First-principles data

HISS gives an As vacancy near the Al2O3/cation-terminated In0.5Ga0.5As(001) interface (4.8 Å into the In0.5Ga0.5As from interface 2, the lower cation-terminated (001) face of In0.5Ga0.5As against Al2O3, at a site bonded to 2 Ga + 2 In) (remark: one site in one model; one charge is only metastable; includes a wider rearrangement of the stack; the same calculation in HSE06 missed its lab check) a trap energy E_T − E_V for the -1/-2 transition, with respect to the In0.5Ga0.5As valence band of 1.37 eV.